Simulation summary

GGA-PBEsol predicts that gold incorporated on the silver sublattice (AuAg) in LaRhAgGa₂ (space group Cmme, #67) (sublattice concentration 1/6) has a substitutional energy of -0.9 eV.